With r²SCAN+SOC, we obtain for tetragonal TaCoGe (P4/nmm) (-0.75% [001] uniaxial strain) an electronic DOS in a window of about ±0.2 eV centered on the Fermi energy of 0.348 states/eV per atom, a strain-induced change in total energy of 0.742 meV per atom and a σ<sub>uniaxial</sub> (tensile > 0) of -2.334 GPa. With rMS-RPBEl, we obtain for hexagonal Zr<sub>2</sub>AlC (P6<sub>3</sub>/mmc) (in the Ti<sub>2</sub>AlC lattice) an electronic DOS in a window of about ±0.2 eV centered on the Fermi energy of 0.632 states/eV per atom. With SG4, we obtain for tetragonal Fr<sub>2</sub>WOCl<sub>5</sub> (I4mm) (remark: doubtful: the average over energy may be far from the value at the Fermi level itself, and can even change the other way) an electronic DOS in a window of about ±0.2 eV centered on the Fermi energy of 0.508 states/eV per atom. With MS-PBEl, we obtain for Fe2Co3Ge (P-3m1) (-3% uniaxial strain along [0001]) an electronic DOS in a window of about ±0.2 eV centered on the Fermi energy of 0.401 states/eV per atom, a spin polarisation in the vicinity of the Fermi level of -17.90 % and a largest single-site spin moment (m<sub>max</sub>) of 2.967 μB. With MS0, we obtain for IrRu2 (I4/mmm) (on the lattice of IrPt2) an electronic DOS in a window of about ±0.2 eV centered on the Fermi energy of 0.981 states/eV per atom and an average v<sub>F</sub> of 5.709 10⁵ m/s. With r²SCAN, we obtain for monoclinic InGa<sub>2</sub>BSb<sub>4</sub> (Pm) (biaxially strained by +3% in the (001) plane) (remark: doubtful: the average over energy may be far from the value at the Fermi level itself, and can even change the other way) an electronic DOS in a window of about ±0.2 eV centered on the Fermi energy of 0.059 states/eV per atom. Calculations on rhombohedral Ta<sub>2</sub>CoAl<sub>3</sub> (R-3m) (under an applied pressure of 2.5 GPa) with r²SCAN+rVV10 yield an electronic DOS in a window of about ±0.2 eV centered on the Fermi energy of 0.740 states/eV per atom. With vdW-DF, we obtain for cubic NbNi<sub>2</sub> (Fd-3m) an electronic DOS in a window of about ±0.2 eV centered on the Fermi energy of 1.837 states/eV per atom.